{"formula": "amorphous InGaZnO4 quenched at 3 K/ps", "case": "O atom (bonded to 1 In and 3 Zn at 1.97 to 2.17 Å), non-defective cell, melt-quench realization 7", "xc": "r2SCAN", "remark": "such values missed their lab check; a learned potential made the glass", "quadrupole coupling C_Q of ¹⁷O [MHz]": -2.45, "field-gradient asymmetry η": 0.71}
{"formula": "diamond cubic Si", "case": "zinc interstitial defect (Zn_{i}), in the most stable geometry along its diffusion pathway", "xc": "HSE06", "remark": "the same calculation in r2SCAN missed its lab check", "isotropic principal value of the elastic dipole (positive if it expands the crystal) (charge +2, Fermi level at the valence band top) [eV]": 6.8}
{"formula": "Ga2O3 (amorphous)", "case": "metal with a share of the trapped electrons at interstitial H (charge -1; with two electrons trapped on metals)", "xc": "HSE06 ΔSCF on r2SCAN geometries", "remark": "not checked against measurements; a learned potential made the glass; most sites include a lasting rearrangement of the glass; most sites are probably less stable than at charge +1", "scatter (1σ) of the core-level Ga 2p binding-energy shift (over 29 sites where that is Ga) [eV]": 0.30}
{"formula": "reaction Ti(C6H6)2(g) + 2 SiH2Cl2(g) → TiSi2(s) + 2 C6H6(g) + 4 HCl(g), per Ti(C6H6)2 consumed", "xc": "rev-vdW-DF2", "remark": "this method missed its lab check, putting depositions too far uphill", "electronic reaction energy [eV]": 1.22, "reaction free energy with each gas at 1 bar (200 °C) [eV]": -0.58, "reaction free energy with each gas at 1 bar (300 °C) [eV]": -0.94, "reaction free energy with each gas at 1 bar (400 °C) [eV]": -1.31}
{"formula": "reaction MoCp(CO)2(NO)* + O* → Mo(CO)2(NO)* + cyclo[CH(O)CHCHCHCH]* on Mo(110)", "xc": "rev-vdW-DF2", "remark": "this method puts whole depositions too far uphill", "reaction energy (each species adsorbed separately) [eV]": 1.84}
{"formula": "beta-Si3N4", "case": "sodium incorporated on the silicon sublattice (NaSi), net charge -3 e", "xc": "HSE06", "remark": "its small supercell probably lowers the symmetry", "distance from Na to N (the 2 nearest N) [Å]": 2.05, "stretching force constant between Na and N (the 2 nearest N) [eV/Å²]": 8.6, "distance from Na to N (the 3rd to 4th nearest N) [Å]": 2.07, "stretching force constant between Na and N (the 3rd to 4th nearest N) [eV/Å²]": 7.8}
{"formula": "Ga vacancy with added 2 H near the interface of amorphous SiO2 on amorphous InGaZnO4", "case": "2.6 Å from interface 1 on the amorphous InGaZnO4 side", "xc": "HISS", "remark": "one site in one model; a metastable level in HSE06; the glass itself may hold the carrier; includes a wider rearrangement of the stack; the same calculation in HSE06 missed its lab check", "transition level above valence band of amorphous InGaZnO4 (+1/0) [eV]": 3.01, "transition level above valence band of amorphous InGaZnO4 (0/-1) [eV]": 0.62}
{"formula": "gas-phase dissociative ionization e⁻ + SnH3(SMe) → SnH3 + SMe⁺ + 2 e⁻", "xc": "ωB97M-V//ωB97X-D3(BJ)", "remark": "not checked against measurements", "thermochemical threshold energy at 0 K [eV]": 12.08}
{"formula": "anatase TiO2 with 1 Zn for Ti and 2 interstitial H in 8 formula units", "case": "lowest arrangement found, stress-free", "xc": "HSE06 on r2SCAN+rVV10 geometries", "remark": "the same calculation in r2SCAN+rVV10 missed its lab check; these methods wrongly put other TiO2 phases below rutile", "energy relative to the rutile phase [meV per formula unit]": -32.8}
{"formula": "Br-covered Nb(110) (0.8 Br atoms per nm² on the terrace)", "case": "etch step *NbBr + *Br → NbBr2(g) (the Nb is an adatom, and takes Br from the terrace), 1.23 nm^2 surface supercell", "xc": "RPBE//r2SCAN+rVV10", "remark": "not checked against measurements", "reverse barrier (from the adsorbed products) [eV]": 0.27}
{"formula": "hydroxylated α-quartz SiO2(0001) (9.7 geminal silanols/nm²)", "case": "ordered monolayer of the aminosilane C22H49NSi (O-H* + R-SiMe2(NMe2) → O-SiMe2R* + HNMe2, R = octadecyl), coverage 2.44 molecules nm⁻², 2 per surface cell", "xc": "rev-vdW-DF2", "number of gauche bonds in the tails [per cell]": 0, "mean number of bonds to the surface [per molecule]": 1, "mean bond length from the molecule's Si to the surface's O [Å]": 1.70}
{"formula": "wurtzite GaN", "sg": "P6_3mc", "case": "lithium–germanium complex (LiGa–GeGa), charge -1, Cs symmetry, local vibrational mode: the 6th highest of 8, in a phonon gap", "xc": "r2SCAN", "remark": "its lab check passed, but had no case like this", "isotope shift of the harmonic wavenumber (⁶Li in place of ⁷Li at the defect's Li) [cm-1]": 8.3}
{"formula": "pristine Ru(0001)", "case": "tricarbonyl(2,3-dimethylbutadiene)ruthenium adsorbed on a full inhibitor layer of pyridine (bound by pyridine → pyridine*; 2.5 per nm²), simulation cell cross-section 1.57 nm²", "xc": "transition-state theory on r2SCAN+rVV10", "remark": "not checked against measurements; it binds more strongly between the inhibitors; with estimated vibrations", "Arrhenius activation energy of molecular desorption (250 °C) [eV]": 0.66, "log10 of the prefactor of molecular desorption in s⁻¹ (250 °C)": 18.4, "log10 of the rate constant of molecular desorption in s⁻¹ (150 °C)": 10.6, "log10 of the rate constant of molecular desorption in s⁻¹ (250 °C)": 12.1}
{"formula": "zincblende AlAs", "case": "palladium incorporated on the aluminum sublattice (PdAl)", "xc": "r2SCAN", "remark": "this charge state isn't settled", "distance from the Pd atom to its nearest neighbour, As (charge +1) [Å]": 2.43, "displacement of the Pd atom from the lattice site (charge +1) [Å]": 0.21, "distance from the Pd atom to its nearest neighbour, As (charge 0) [Å]": 2.46, "displacement of the Pd atom from the lattice site (charge 0) [Å]": 0.11, "distance from the Pd atom to its nearest neighbour, As (charge -1) [Å]": 2.45, "displacement of the Pd atom from the lattice site (charge -1) [Å]": 0.17}
{"formula": "aqueous-phase Ge–H bond breaking by the HF2⁻ ion in Ge(GeH3)(OH)2-H (a molecular model of germanium)", "case": "3 additional explicit water molecules, 1 M etchant, associative mechanism", "xc": "ωB97M-V/SMD//B3LYP-D4", "remark": "this method missed its lab check; ωB97M-V's barriers for Ge and SiGe are far above those from measured etch rates", "gas-phase electronic part of the Gibbs energy barrier at 25 °C [kJ/mol]": -13.4, "continuum solvation part of the Gibbs energy barrier at 25 °C [kJ/mol]": 69.5, "zero-point part of the Gibbs energy barrier at 25 °C [kJ/mol]": 3.3, "thermal enthalpy part of the Gibbs energy barrier at 25 °C [kJ/mol]": -0.1, "entropic (-TΔS) part of the Gibbs energy barrier at 25 °C [kJ/mol]": 54.3}
{"formula": "the gas-phase dissociative ionization e⁻ + GaCpMe → GaMe⁺ + Cp + 2 e⁻", "xc": "PBE0-D3(BJ)//ωB97X-D3(BJ)", "remark": "not checked against measurements", "thermochemical threshold energy at 0 K [eV]": 9.02}